According to DFT (r2SCAN), Al3Tb in R-3m has a permittivity at 633 nm (ε1) of 0.41 and a permittivity at 633 nm (ε2) of 32.
At the r2SCAN+rVV10 level, BiSbTh in P4/nmm shows a mean Bader basin volume (Th) of 24.5 Å³, a mean Bader basin volume (Bi) of 30.9 Å³ and a mean Bader basin volume (Sb) of 36.7 Å³.
According to DFT (r2SCAN), Rh3SiB in P21/m has an elastic constant (C46) of 29.0 GPa.
According to DFT (r2SCAN), Pt12CuZn3 in P4/mmm has a reflectance (450 nm) of 61 %, a reflectance (550 nm) of 67 %, a reflectance (633 nm) of 68 % and a reflectance (650 nm) of 69 %.